DFT results

Formula; Space group; Case; Method; Remark; Result
ZnCuY2Sb2O2; P-4m2; -; r2SCAN meta-GGA; -; density of states within about 0.2 eV of the Fermi energy 0.148 states/eV per atom
NbYGe; P4/nmm; -; DFT (PBEsol); -; (ρλ)_c 10.77 10⁻¹⁶ Ω m²
YCuBaSe3; P21/m; in the BaCuBiSe3 lattice; HSE06 hybrid DFT; -; computed energy gap 1.57 eV
Hg2Cd3MgSe6; P3m1; -; HSE06 hybrid DFT; -; "ρ 5.954 g/cc; average nearest-neighbor distance 2.643 Å; unit-cell parameter a 4.337 Å; c 21.17 Å; avg. NN distance at the Se site (4 neighbors) 2.653 Å"
NaLi3Te2; P-4m2; -; r2SCAN meta-GGA; -; enthalpy of formation -1.17 eV/atom
GaAl2P3; P3m1; -3.6% biaxial strain in the (0001) plane; PET-MAD-S 1.6+D3(BJ) (machine-learned potential); -; "average κL at 300 K 60.62 W/(m K); κL perpendicular to c at 300 K 67.74 W/(m K); c-axis lattice thermal conductivity at 300 K 46.37 W/(m K); isotopically pure lattice thermal conductivity κ_pure at 300 K, averaged over x, y and z 62.53 W/(m K)"
Nb2TiBaO8; P-3m1; -; r2SCAN meta-GGA; -; volume 17.0 A^3/atom
BaB2SiTe6; P1; in the BaB2SiSe6 lattice; M05-2X; -; computed minimum direct energy gap 3.704 eV
Sn6SiC; P3m1; -; HSE06 hybrid DFT; -; volume 28.1 A^3/atom
AuCo4Lu; F-43m; -; r2SCAN meta-GGA; -; "ρ 12.15 g/cc; average nearest-neighbor distance 2.577 Å; unit-cell parameter a 6.926 Å; avg. NN distance at the Co site (6 neighbors) 2.449 Å"
TaCrSrBaO6; F-43m; -; DFT (PBEsol); "not the ground state; doubtful"; mh* (harmonic average over directions) 2.632 m_0
W3Ti; Pmm2; -; SevenNet-0 (machine-learned potential); -; enthalpy of formation -0.23 eV/atom